Simulation summary

At the PBEsol level, CrNO₄ in #63 shows a formation enthalpy of -0.96 eV/atom. At the PBEsol level, SiGe₂Sb₄ in #11 shows a formation enthalpy of 0.31 eV/atom. According to PBE+U, Li₈Eu₂Nd₅Si₁₀ in #65 has a formation enthalpy of -0.52 eV/atom. According to PBE+D3(BJ), Sn₃TeSe₅ in #156 has a formation enthalpy of -0.31 eV/atom. According to r2SCAN, KBaZrNbO₆ in #216 has a formation enthalpy of -3.25 eV/atom. According to PET-OMat-S (machine-learned potential), NbFeB in #189 has a formation enthalpy of -0.54 eV/atom. At the PBE level, Mg2Ti3NiC in Fd-3m shows a formation enthalpy of -0.21 eV/atom. At the PBEsol level, ordered Ba₀.₅Sr₀.₅TiO₃ in #107 shows a formation enthalpy of -3.24 eV/atom. At the PBEsol level, 10H-SiC in P3m1 shows a formation enthalpy of -0.27 eV/atom. Experiment gives SiC (phase not stated) a formation enthalpy of -65.3 kJ/mol, or -0.338 eV/atom (298 K, marked uncertain). At the r²SCAN+rVV10 level, PbHgSe₂ in #156 shows a formation enthalpy of -0.29 eV/atom. At the SevenNet-0 (machine-learned potential) level, Zr2AlC MAX phase in P63/mmc shows a formation enthalpy of -0.68 eV/atom. According to PBEsol, Ba2PSbO6 in Fm-3m has a formation enthalpy of -2.23 eV/atom. According to revPBE, Hf2N2S in Immm has a formation enthalpy of -1.74 eV/atom. According to PET-OMat-S (machine-learned potential), WFe₂Al in #225 (remark: not the ground state) has a formation enthalpy of -0.22 eV/atom. According to PET-OMat-S (machine-learned potential), Pd₃P in #82 has a formation enthalpy of -0.45 eV/atom. At the MS2 level, TiC in P63mc (remark: doubtful: it includes the strain energy of another functional's geometry) shows a formation enthalpy of -0.34 eV/atom. When TiC (NaCl type, Fm-3m) is measured, the formation enthalpy is -184.1 kJ/mol (298 K). At the WC level, LiNbSe₃ in #161 (remark: doubtful: it includes the strain energy of another functional's geometry) shows a formation enthalpy of -0.75 eV/atom. According to PBE+U, Sr₄ReCrO₈ in #123 has a formation enthalpy of -2.76 eV/atom. According to PW91, SiIn in P63mc (remark: doubtful: it includes the strain energy of another functional's geometry) has a formation enthalpy of 0.47 eV/atom. At the WC level, Sn2GePb in P3m1 shows a formation enthalpy of 0.17 eV/atom. According to PET-OMAD-S (machine-learned potential), Pt3Zn3SiSn in Amm2 has a formation enthalpy of -0.31 eV/atom. At the PBE+D3 level, BiSbTe₃ in #8 shows a formation enthalpy of -0.13 eV/atom. According to r2SCAN, Ni₄AgCuBi₂ in #6 (remark: doubtful: it includes the strain energy of another functional's geometry) has a formation enthalpy of 0.25 eV/atom. According to MACE-MPA-0 (machine-learned potential), LuHfNO₂ in #51 has a formation enthalpy of -2.53 eV/atom. At the PBEsol level, MgLa₂BiO₆ in #148 shows a formation enthalpy of -2.59 eV/atom. According to r2SCAN, Sn4S3Te in R-3m has a formation enthalpy of -0.36 eV/atom. At the PBEsol level, HfVO₄ in #31 shows a formation enthalpy of -2.97 eV/atom. At the PBE level, Hg2SeTe in Pmmm shows a formation enthalpy of -0.05 eV/atom. According to PBEsol, Hf3Ti2Si3 in P63/mcm has a formation enthalpy of -0.89 eV/atom. According to optB88-vdW, MoRu2Al in Fm-3m has a formation enthalpy of -0.29 eV/atom. According to PBE, ZnAl₂P₂I₂ in #1 has a formation enthalpy of -0.36 eV/atom. At the LAK level, ordered Ge₀.₄Si₀.₆C in #156 (remark: doubtful: it includes the strain energy of another functional's geometry) shows a formation enthalpy of -0.02 eV/atom.